CaCuP₂O₇ in P2₁/c, monoclinic was studied in DFT-r2SCAN, where its mean Bader basin volume V_Bader of Ca equals 12.3 Å³, its mean Bader basin volume V_Bader of Cu equals 9.9 Å³, its mean Bader basin volume V_Bader of P equals 2.7 Å³ and its mean Bader basin volume V_Bader of O equals 14.5 Å³.
TlNCl in Immm, orthorhombic was studied in r2SCAN+rVV10, where its mean Bader basin volume V_Bader of Tl equals 33.6 Å³, its mean Bader basin volume V_Bader of N equals 19.0 Å³ and its mean Bader basin volume V_Bader of Cl equals 29.7 Å³.